Cu2Bi2O2SSe (space group P4mm) (-2.4% uniaxial strain along [001]) was studied in r²SCAN+D3(BJ), where its lattice constant a equals 3.900 Å, its lattice constant c equals 8.529 Å, its density equals 8.808 g/cm³, its mean distance to the nearest neighbour equals 2.345 Å, its shortest distance from S to its first shell of neighbours equals 2.339 Å and its longest distance from S to its first shell of neighbours equals 2.339 Å.

In4NP2As (space group R3m) (at 2 GPa) was studied in PBEsol, where its computed band gap equals 0.00 eV.